Within PBEsol, a (0001) film of GaP (about 13 Å thick) is found to have a calculated band-gap energy of 0.00 eV.